formula; space group; experimental value; functional; formation energy [eV/atom]
InF3; R-3c; formation enthalpy -1189.9 kJ/mol (298 K); rev-vdW-DF2; -2.6
alpha-MoSi2; #139; formation enthalpy -130 kJ/mol; DFT (PBEsol); -0.6